compound  system  method  remark  result
otherwise Cl-covered Si(001)-2×1  reaction PCl3(g) → PCl2* + Cl* (dissociative adsorption) at the two atoms of one dimer (bare Si and bare Si), 2.36 nm² cell  HSE06-D3(BJ)//r²SCAN+rVV10 with a ωB97M-V cluster correction  not checked against measurements  adsorption energy prior to reaction (negative values indicate binding) -0.88 eV; final-state energy referenced to the separated reactants -2.90 eV
hydroxylated (101) surface of α-cristobalite SiO2, 4.9 OH nm⁻², all single silanols  reaction O-Si(SiCl3)Cl2* + NH3 → O-Si(SiCl3)Cl(NH2)* + HCl (co-reactant's ligand exchange; following O-H* + Si2Cl6 → O-Si(SiCl3)Cl2* + HCl; the grafted Si is bonded to one O of the surface; SiCl3 = trichlorosilyl), 1.63 nm² cell  rev-vdW-DF2//r²SCAN+rVV10  not checked against measurements  adsorption energy prior to reaction, negative for binding -0.84 eV; energy of the separated products relative to the separated reactants 0.14 eV; reaction energy excluding product desorption (separated reactants to adsorbed products) -0.31 eV; desorption energy of the volatile product 0.44 eV